First-principles data

Experimentally, undoped MnF2 (rutile, P42/mnm) has a band gap of 9.0 eV. Calculations on a neutral Li interstitial in rutile MnF2 (P42/mnm) (24-atom cell) with B3LYP yield a calculated maximum bandgap in the neighbourhood of the Fermi energy of 3.959 eV and a calculated ε(lowest unoccupied) − ε(highest occupied) of 0.000 eV.